r2SCAN on HSE06 geometries predicts that a complex of gallium on the aluminum site and germanium on the aluminum site in alpha-Al2O3 (space group R-3c, No. 167) (charge 0, spin 1/2, about C3 symmetry, nucleus: Ge with 6 O at 1.97 to 2.12 Å, part of the defect and with the most spin) (remark: this charge is never the stable one; the isotropic part lacks core polarization) has an isotropic ⁷³Ge hyperfine constant of -1599 MHz and an anisotropic ⁷³Ge hyperfine coupling constant b (A∥ = a + 2b) of -0.60 MHz.
LAK on r2SCAN geometries gives an In atom (bonded to 6 O at 2.10 to 2.64 Å) in amorphous oxide of In and Zn in the atomic ratio 2:1 (pristine, quenched model 4) (remark: such values missed their lab check, which had only other elements; a learned potential made the glass) a C_Q(¹¹⁵In) of 134 MHz.
HISS gives interstitial O near the interface of amorphous HfO2 on amorphous In3GaZn2O8 (4.3 Å into the amorphous In3GaZn2O8 from interface 2, bonded to 1 In + 2 O at charge +2, bonded to 3 In + 1 Zn at charge -2) (remark: one site in one model; includes a wider rearrangement of the stack; not converged with the cell's size; the same calculation in HSE06 missed its lab check) a Hubbard U of the defect level, U_eff, with q = -1 as the middle charge state of -0.99 eV.
HSE06 gives a ruthenium interstitial defect in rutile MgF2 (space group P4_2/mnm, No. 136) (remark: a lower state may be missing; this method missed its lab check on levels) a zero-phonon energy for hole capture at a centre of charge +1 of 5.12 eV, a reorganisation energy λ for hole capture by a centre of charge +1 of 2.39 eV, a mean phonon energy ħω for hole capture at q = +1 of 51 meV, a HR factor S, lower limit (h⁺ capture, charge state +1) of 47.4, a classical barrier ΔEb for non-radiative hole capture in the +1 charge state of 0.77 eV and a luminescence peak if a centre of charge +1 captures a hole radiatively of 2.72 eV.